{"compound": "amorphous indium gallium zinc oxide with an atomic ratio of In:Ga:Zn = 2:2:1", "system": "In atom (bonded to 6 O at 2.06 to 2.45 Å) (the higher in coupling of 2 such), pristine, quenched model 6", "method": "HSE06 on r2SCAN geometries", "remark": "such values missed their lab check, which had only other elements; a learned potential made the glass", "quadrupole coupling constant C_Q of ¹¹⁵In [MHz]": 359}
{"compound": "CH3CH(CH3)NC(CH3)NC(CH2)CH2(ads) → CH3C(CH3)NC(CH3)NC(CH2)CH2(ads) + H(ads) on the Cu(111) surface", "method": "harmonic transition-state theory on RPBE//rev-vdW-DF2", "log10(k1/s⁻¹), forward step, T = 200 °C": 1.2, "log10(k1/s⁻¹), forward step, T = 300 °C": 3.3, "log10(k1/s⁻¹), forward step, T = 400 °C": 4.8, "log10 of the reverse rate constant in s⁻¹ at 300 °C, per site at unit coverages": 4.1}
{"compound": "ZnIr2B2", "space_group": "I4/mmm", "system": "structure optimized with r2SCAN", "method": "r2SCAN meta-GGA", "areal ballistic conductance for transport normal to the (001) plane [×10¹⁵ S/m²]": 0.0934, "areal ballistic conductance for transport normal to the (100) plane [×10¹⁵ S/m²]": 0.245, "areal ballistic conductance for transport normal to the (110) plane [×10¹⁵ S/m²]": 0.253, "areal ballistic conductance for transport normal to the (101) plane [×10¹⁵ S/m²]": 0.239, "areal ballistic conductance for transport normal to the (111) plane [×10¹⁵ S/m²]": 0.250}
{"compound": "zinc-blende GaSb", "space_group": "F-43m", "system": "C on Sb's site, charge -1, no free-carrier scattering, 1e20 defects/cm³", "method": "r2SCAN + T-matrix and Boltzmann transport", "remark": "this method missed its lab check on dopants that give free carriers; the defect's scattering is probably a little low", "average defect scattering rate of 0.5 THz phonons from the force-constant difference alone [ns⁻¹]": 0.021, "average defect scattering rate of 1 THz phonons from the force-constant difference alone [ns⁻¹]": 0.77, "average defect scattering rate of 1.5 THz phonons from the force-constant difference alone [ns⁻¹]": 16, "average defect scattering rate of 2 THz phonons from the force-constant difference alone [ns⁻¹]": 91, "average defect scattering rate of 3 THz phonons from the force-constant difference alone [ns⁻¹]": 36}
{"compound": "reactant complex of the gas-phase ligand exchange Ir(acac)(CO)2 + AlH3 → IrH(CO)2 + AlH2(acac)", "system": "singlet; acac: acetylacetonate", "method": "PBE0-D3(BJ)//ωB97X-D3(BJ)", "remark": "not checked against measurements", "ΔH(298 K) relative to separated reactants [kJ/mol]": -68.0}
{"compound": "W (110), bare", "system": "reaction Hf(NMe2)4 → C8H23HfN4* + H* (by C-H scission; Hf(NMe2)4 = tetrakis(dimethylamido)hafnium) at a full inhibitor layer of butyl(dimethylamino)dimethylsilane (bound by SiMe2(nBu)(NMe2) → SiC8H20N* + ½ H2; 2.0 per nm²), surface cell area 1.48 nm², p = 10 Pa", "method": "transition-state theory on rev-vdW-DF2//r2SCAN+rVV10", "remark": "not checked against measurements; an unconfirmed saddle; assumes that the H is carried off; the inhibitors move aside, over an unknown barrier; with estimated vibrations", "common logarithm of the net per-site reaction rate in s⁻¹ at 150 °C, competition from other reactions ignored": -14.9, "common logarithm of the net per-site reaction rate in s⁻¹ at 250 °C, competition from other reactions ignored": -13.3, "common logarithm of the net per-site reaction rate in s⁻¹ at 350 °C, competition from other reactions ignored": -12.3}
{"compound": "HCl* → Cl* + H* on Al/Ni-terminated NiAl(110)", "method": "optB88-vdW//rev-vdW-DF2", "remark": "not checked against measurements", "ΔE_rxn (species adsorbed separately) [eV]": -1.07}
{"compound": "ionizing collision of an electron with a free MoF6 molecule producing MoF5 + F⁺ + 2e", "method": "B2GP-PLYP-D3(BJ)//ωB97X-D3(BJ)", "remark": "not checked against measurements", "minimum energy thermochemically required for the reaction at 0 K [eV]": 21.13}
{"compound": "amorphous In-Ga-Zn oxide (In:Ga:Zn = 1:3:2)", "system": "Zn atom (with a share of the trapped electrons; neighbours O at 1.93, 2.00 and 2.07 Å; nearest metal Ga at 2.33 Å; 2.52 Å from the defect) at interstitial H (charge -1; as a hydroxyl; nearest metals Ga at 2.5 Å, Zn at 2.5 Å, Ga at 2.6 Å, In at 3.0 Å and Zn at 3.4 Å)", "method": "LAK on r2SCAN geometries", "remark": "such values missed their lab check; a learned potential made the glass; metals trap two of the electrons, and in HSE06 such forms are almost never as stable as charge +1", "QCC C_Q for Zn-67 [MHz]": -18.6, "ηQ": 0.79}
{"compound": "gaseous tBuNHNH2", "system": "name: tert-butylhydrazine", "method": "binary-encounter-Bethe (BEB) theory on Hartree-Fock orbitals with an ωB97M-V threshold", "remark": "not checked against measurements", "electron energy at the ionization cross section maximum [eV]": 78}
{"compound": "free pair of neutral niobium and cesium atoms", "system": "lowest state found, impact parameter b = 0, vs. Ecm", "method": "scalar-relativistic ωB97M-V", "remark": "not checked against measurements", "minimum approach distance at an energy of 1000 eV [Å]": 0.712, "minimum approach distance at an energy of 3000 eV [Å]": 0.509}
{"compound": "ZrN", "space_group": "Fm-3m", "system": "Mn_N", "method": "PBEsol on r2SCAN geometries", "remark": "not checked against measurements", "E_sol(Mn) vs. bulk Mn and N2 [eV]": 7.43}
{"compound": "N2O on a fluorinated monoclinic HfO2(001) slab with 7.6 F in bridging sites per nm²", "system": "molecular adsorbate, areal density 0.95 nm⁻²", "method": "r2SCAN+rVV10", "remark": "one of several forms of this termination; the surface is metastable, as it has a lower form", "length of the shortest adsorbate-to-surface O-Hf bond [Å]": 2.46, "largest change in nitrogen-oxygen bond length on adsorption [Å]": 0.016, "largest change in N-N bond length on adsorption [Å]": -0.009}
{"compound": "monoclinic Ga2O3", "system": "Mg_Ga, q = -1 defect on the Ga(oct) site, excl. free-carrier scattering, directional avg.", "method": "HSE06 (partly with r2SCAN force constants) + T-matrix and Boltzmann transport", "remark": "the same calculation in r2SCAN missed its lab check on dopants that give free carriers; the defect's scattering is probably a little low", "critical defect concentration for a 10% drop in κL at room temperature [cm⁻³]": 3e+20}
{"compound": "first-order saddle point on the gas-phase protolysis pathway from GeH4 + HCl to GeH3Cl + H2", "system": "on the singlet potential energy surface", "method": "ωB97X-D3(BJ)", "magnitude of the imaginary vibrational frequency [cm-1]": 986, "length of the additional Ge-H bond between the two reactants [Å]": 1.93, "bond order (Mayer) of the additional Ge···H bonding interaction between the reactants": 0.20, "sum of Hirshfeld charges on the atoms of the first reactant [e]": 0.28}
{"compound": "Br2 adsorbed on hydroxylated m-ZrO2(-111), 4.5 bridging OH nm⁻²", "system": "molecular adsorbate, areal density 0.75 nm⁻²", "method": "r2SCAN+rVV10", "remark": "a bond of the surface opens", "q_ads (Bader, net) [e]": -0.16, "vacuum energy level shift on adsorption [eV]": 0.43}